DFT results

At the rev-vdW-DF2 level, the band of the O-H stretch of hydrogen-bonded OH bonded to Si (the higher in wavenumber of 2 such; one mode per cell) at the reacting site after the step O-Hf(C5H5)(NMe2)2* → O-HfH(C5H5)(NMe2)* + MeN=CH2 (earlier: HfCp(NMe2)3 binds at O-H and loses NMe2 as HNMe2) on SiO2(101) (α-cristobalite, 4.9 single silanols/nm²) (simulation cell of 1.6 nm²) (remark: such values missed their lab check in r2SCAN+rVV10; the product may have lower forms) shows a harmonic wavenumber of 3419 cm-1.